Formula	Case	Theory	Remark	Result
H-terminated Si(110) (one H per surface Si atom)	etch step (*Si)(*SiH)2SiI + I2(g) → (*Si)(*SiH)SiI2 + *SiHI (I2 breaking the Si-Si chain bond), simulation box with 1.25 nm² in-plane area	transition-state theory on HSE06-D3(BJ)//r2SCAN+rVV10 with a ωB97M-V cluster correction	r2SCAN+rVV10 missed its lab check on barriers; a lower path may exist	log10(r/s⁻¹) for barrier crossing per vacant site from the gas at 1 Torr and 25 °C -31.7; log10(r/s⁻¹) for barrier crossing per vacant site from the gas at 1 Torr and 250 °C -17.6; log10(r/s⁻¹) for barrier crossing per vacant site from the gas at 1 Torr and 600 °C -10.0; log₁₀[k(25 °C)/s⁻¹] for reaction from the adsorbed complex -27.1; log₁₀[k(250 °C)/s⁻¹] for reaction from the adsorbed complex -10.4; log₁₀[k(600 °C)/s⁻¹] for reaction from the adsorbed complex -1.6
α-cristobalite SiO2(101) with a single-silanol density of 4.9 nm⁻²	reaction O-W(NtBu)2(NMe2)* + H2O2 → O-W(NtBu)2(OOH)* + HNMe2 (co-reactant's ligand exchange; following O-H* + W(NtBu)2(NMe2)2 → O-W(NtBu)2(NMe2)* + HNMe2; the grafted W is bonded to one O of the surface), simulation box cross-sectional area: 1.63 nm2	transition-state theory on HSE06-D3(BJ)//r2SCAN+rVV10	r2SCAN+rVV10 missed its lab check on barriers; the products lie above the transition state	log10(r/s⁻¹) per free site from the gas at 1 Torr and 100 °C 1.1; log10(r/s⁻¹) per free site from the gas at 1 Torr and 200 °C 0.8; log10(r/s⁻¹) per free site from the gas at 1 Torr and 300 °C 0.6; log10(r/s⁻¹) per free site from the gas at 1 Torr and 400 °C 0.5; log10(k_f/s⁻¹) at 100 °C starting from the adsorbed pre-reaction complex 3.9; log10(k_f/s⁻¹) at 200 °C starting from the adsorbed pre-reaction complex 5.6
InP (110) surface, no adsorbates	etch step PF3(g) → F (on 1 In) + PF2 (on 1 P) (PF3 breaking its P-F bond), periodic surface cell, 1.47 nm² in area	transition-state theory on rev-vdW-DF2//r2SCAN+rVV10	not checked against measurements; the saddle may be that of another motion	log10(rate/s⁻¹) per free site, from the gas at 1 Torr and 25 °C -1.0; log10(rate/s⁻¹) per free site, from the gas at 1 Torr and 250 °C 0.0; log10(rate/s⁻¹) per free site, from the gas at 1 Torr and 600 °C 0.8; log10 of the rate coefficient in s⁻¹ for crossing the activation barrier from the adsorbed state, 25 °C 5.4; log10 of the rate coefficient in s⁻¹ for crossing the activation barrier from the adsorbed state, 250 °C 8.2; log10 of the rate coefficient in s⁻¹ for crossing the activation barrier from the adsorbed state, 600 °C 9.8
H/AlN(000-1)	reaction GaCH3(g) + H* → GaH(CH3)* (insertion in a surface bond) at a surface N atom, H coverage of 3/4 monolayer, surface supercell of 1.00 nm²	transition-state theory on RPBE//r2SCAN+rVV10	not checked against measurements	log10(rate/s⁻¹) per free site from the gas at 1 Torr, 1100 °C 0.2; log10(rate/s⁻¹) per free site from the gas at 1 Torr, 1350 °C 0.7; log10(rate/s⁻¹) per free site from the gas at 1 Torr, 1600 °C 1.0; lg(k/s⁻¹), adsorbed state → TS, at 1100 °C 9.7
non-crystalline Si3N4 with areal densities of 4.3 fluorine atoms/nm² and 4.3 NH groups/nm²	etch step (*N)2(*NH)SiF + HF(g) → (*N)(*NH)SiF2 + *NH (HF breaking the Si-N back bond (to *N)), 1.16 nm² slab cell, reaction at the Si with starting bonds of 1.59 Å to F and 1.69, 1.80 and 1.84 Å to N, of which the 1.80 Å one is cleaved	transition-state theory on HSE06-D3(BJ)//r2SCAN+rVV10	r2SCAN+rVV10 missed its lab check on barriers; its edge-sharing tetrahedra may be unusually reactive; one patch of a glass that a learned potential made; one site of one small amorphous model; the surface is metastable, as it has a lower form	log10(r/s⁻¹) for barrier crossing per vacant site from the gas at 1 Torr and 25 °C -11.5; log10(r/s⁻¹) for barrier crossing per vacant site from the gas at 1 Torr and 250 °C -5.7; log10(r/s⁻¹) for barrier crossing per vacant site from the gas at 1 Torr and 600 °C -2.5; log₁₀[k(25 °C)/s⁻¹] for reaction from the adsorbed complex -9.0; log₁₀[k(250 °C)/s⁻¹] for reaction from the adsorbed complex -0.1; log₁₀[k(600 °C)/s⁻¹] for reaction from the adsorbed complex 4.6
chlorine-passivated (2×1) reconstruction of the germanium (001) surface, outside the reaction site	reaction GeCl4(g) → GeCl3* + Cl* (dissociative adsorption) at the two atoms of one dimer (bare Ge and bare Ge), slab model with a 2.56 nm² lateral cell	transition-state theory on RPBE//r2SCAN+rVV10	r2SCAN+rVV10 missed its lab check on barriers	log10(rate/s⁻¹) per free site from the gas at 1 Torr, 300 °C -7.4; log10(rate/s⁻¹) per free site from the gas at 1 Torr, 400 °C -6.1; log10(rate/s⁻¹) per free site from the gas at 1 Torr, 500 °C -5.1
uncovered Ag(111) surface	reaction N2H4 → NHNH2* + H* (dissociative adsorption), slab model with a 1.15 nm² lateral cell	transition-state theory on r2SCAN+rVV10	this method missed its lab check on barriers	log10(rate/s⁻¹) per free site from the gas at 1 Torr, 100 °C -9.0; log10(rate/s⁻¹) per free site from the gas at 1 Torr, 200 °C -6.5; log10(rate/s⁻¹) per free site from the gas at 1 Torr, 300 °C -4.7; log10(rate/s⁻¹) per free site from the gas at 1 Torr, 400 °C -3.5; lg(k/s⁻¹), adsorbed state → TS, at 100 °C -7.5; lg(k/s⁻¹), adsorbed state → TS, at 200 °C -3.1
α-phase Al2O3(0001) surface after hydroxylation, with an areal density of bridging OH of 15.3 nm⁻²	reaction (O)2AlMe* + H2O → (O)2Al(OH)* + CH4 (co-reactant's ligand exchange; following O-H* + AlMe3 → O-AlMe2* + CH4 and then O-H* + O-AlMe2* → (O)2AlMe* + CH4; the grafted Al is bonded to two O and one OH of the surface), slab model with a 1.37 nm² lateral cell	transition-state theory on HSE06-D3(BJ)//r2SCAN+rVV10	r2SCAN+rVV10 missed its lab check on barriers	log10(rate/s⁻¹) per free site from the gas at 1 Torr, 100 °C -5.8; log10(rate/s⁻¹) per free site from the gas at 1 Torr, 200 °C -4.2; log10(rate/s⁻¹) per free site from the gas at 1 Torr, 300 °C -3.2; log10(rate/s⁻¹) per free site from the gas at 1 Torr, 400 °C -2.4; lg(k/s⁻¹), adsorbed state → TS, at 100 °C -3.3; lg(k/s⁻¹), adsorbed state → TS, at 200 °C 0.0